Computed values

[PET-OMat-S (machine-learned potential)] orthorhombic Ge₇Si₃ in Imm2, neutral Ge monovacancy (V_Ge) (site 2 of 4), 30-atom cell, Si-rich: defect formation energy = 2.54 eV
[PBEsol] InBAl2Sb4 in Pmm2, neutral Sb vacancy (next to 2 Al and 2 B), 32-atom cell, from the pure elements: defect formation energy = 2.68 eV
[vdW-DF2] MgNiO2 in C2/m, neutral O vacancy (next to 2 Mg and 4 Ni), 24-atom cell, from the pure elements (remark: doubtful: it includes the strain energy of another functional's geometry): defect formation energy = 3.83 eV
[PBEsol] trigonal CaMg₂As₂ in P3̄m1, neutral As monovacancy (V_As), 30-atom cell, from the pure elements (remark: doubtful: it includes the strain energy of another functional's geometry): defect formation energy = 3.61 eV
[LDA] monoclinic LiAgTaNbO₆ in C2, neutral interstitial Nb (Nbᵢ), 30-atom cell, from the pure elements (remark: doubtful: it includes the strain energy of another functional's geometry): defect formation energy = 1.20 eV
[PBE] monoclinic NaLiAl₂O₄ in C2/m, neutral O monovacancy (V_O) (6-fold site), 32-atom cell, from the pure elements (remark: doubtful: it includes the strain energy of another functional's geometry): defect formation energy = 6.68 eV
[SevenNet-0 (machine-learned potential)] HfZrH4 in Imma, neutral O interstitial, 24-atom cell, from the pure elements: defect formation energy = -3.02 eV
[PET-MAD-S 1.6 (machine-learned potential)] hexagonal MoAsI in P6₃mc, neutral I on the As site (I_As), 24-atom cell, from the pure elements (remark: doubtful: it includes the strain energy of another functional's geometry): defect formation energy = 0.61 eV
[PBE] monoclinic Ti₃GeO₈ in P2/m, neutral O monovacancy (V_O) (site 4 of 4), 48-atom cell, from the pure elements: defect formation energy = 4.32 eV
[PBE] trigonal Ge₇Si in P3m1, neutral Ge monovacancy (V_Ge) (site 1 of 7), 32-atom cell, Si-rich: defect formation energy = 2.28 eV
[r²SCAN+D3(BJ)] Hf3S5Se in P3m1, neutral Se interstitial, 36-atom cell, from the pure elements (remark: doubtful: the cell, or its vacuum, may be too small for this result): defect formation energy = 2.02 eV
[r²SCAN+D3(BJ)] orthorhombic Mo₃ReS₈ in Imm2, neutral Mo monovacancy (V_Mo) (site 1 of 2), 24-atom cell, from the pure elements (remark: doubtful: it includes the strain energy of another functional's geometry): defect formation energy = 6.55 eV
[PBE] CoCuSi4 in R-3m, neutral Co interstitial, 24-atom cell, from the pure elements: defect formation energy = -0.51 eV
[SevenNet-l3i5 (machine-learned potential)] rhombohedral In₂GaAlP₄ in R3m, neutral Ga on the In site (Ga_In) (site 2 of 2), 32-atom cell, from the pure elements: defect formation energy = -0.48 eV
[PET-OMAD-S (machine-learned potential)] trigonal ScNbS₂Se₂ in P3m1, neutral interstitial S (Sᵢ), 24-atom cell, from the pure elements (remark: doubtful: it includes the strain energy of another functional's geometry): defect formation energy = -0.69 eV
[PET-OMat-S (machine-learned potential)] Hf2ZrTiO8 in P2, neutral Ti-on-Hf antisite (site 2 of 2), 36-atom cell, from the pure elements: defect formation energy = 1.74 eV
[LDA] monoclinic SnSi₂Ge₃ in Cm, neutral interstitial Sn (Snᵢ), 36-atom cell, from the pure elements (remark: doubtful: it includes the strain energy of another functional's geometry): defect formation energy = 2.30 eV
[r2SCAN] cubic MgIr₂Si in Fm3̄m, neutral Ir on the Mg site (Ir_Mg), 32-atom cell, from the pure elements: defect formation energy = 3.38 eV
[PET-MAD-S 1.6 (machine-learned potential)] trigonal Hf₂SSeTe₂ in P3m1, neutral Hf monovacancy (V_Hf) (3-fold site), 24-atom cell, from the pure elements (remark: doubtful: it includes the strain energy of another functional's geometry): defect formation energy = 4.98 eV
[SCAN] trigonal ZrSiC₂ in P3m1, neutral C monovacancy (V_C) (next to 1 Si and 3 Zr), 32-atom cell, from the pure elements (remark: doubtful: it includes the strain energy of another functional's geometry): defect formation energy = 1.44 eV
[PET-OMat-S (machine-learned potential)] trigonal VMoN₂ in P3̄m1, neutral Mo monovacancy (v_Mo), 36-atom cell, from the pure elements: defect formation energy = 1.50 eV
[SevenNet-0 (machine-learned potential)] rhombohedral Li₂TaNbO₆ in R3, neutral Li monovacancy (V_Li) (site 2 of 2), 40-atom cell, from the pure elements: defect formation energy = 4.32 eV
[PET-OMat-S (machine-learned potential)] W3MoTe8 in P-6m2, neutral W-on-Te antisite (site 3 of 4), 36-atom cell, from the pure elements (remark: doubtful: it includes the strain energy of another functional's geometry): defect formation energy = 4.24 eV
[PBEsol] MoPt2Si3 in Pmc21, neutral Pt vacancy (5-fold site), 24-atom cell, from the pure elements: defect formation energy = 2.59 eV